detailed balance with unit sticking on rev-vdW-DF2 predicts that Al(Me-amd)Cl2 adsorbed on Al/Cu-terminated θ-CuAl2(101) (Me-amd: N,N'-dimethylacetamidinate) (remark: this method missed its lab check on binding energies; some starts fell apart, so it may be short-lived) has a log10 of the rate constant for desorption in s⁻¹ at 200 °C of 3.6, a log10 of the rate constant for desorption in s⁻¹ at 300 °C of 6.3 and a log10 of the rate constant for desorption in s⁻¹ at 400 °C of 8.1.
detailed balance with unit sticking on rev-vdW-DF2 gives AlH2(EtCp) adsorbed on Al/Ru-terminated RuAl(110) (remark: this method missed its lab check on binding energies; an adsorbate's ring lies on the surface, and has nearly left its metal) a log10 of the rate constant for desorption in s⁻¹ at 200 °C of -27.8, a log10 of the rate constant for desorption in s⁻¹ at 300 °C of -19.6 and a log10 of the rate constant for desorption in s⁻¹ at 400 °C of -13.8.